Computed values

At the r2SCAN meta-GGA level, Hf at the (530)[001] Σ17 symmetric tilt GB in bcc Mo (Mo-site substitution at the site of greatest compression, GB area per solute 0.87 nm²) (remark: this method missed its lab check) shows a segregation energy from substitutional solution in bulk molybdenum (negative when the solute is bound) of 0.45 eV.